Formula  Symmetry  Case  Functional  Remark  Result
CdMgS2  R3m  +1.5% biaxial strain in the (0001) plane  PBE  -  strain along the (0001) plane normal -1.181 %
Sr$_2$NbRuO$_6$  #87  -  PBEsol  doubtful  electronic DOS in a window of about ±0.4 eV centered on the Fermi energy 0.299 states/eV per atom; degree of spin polarisation around E$_F$ -52.48 %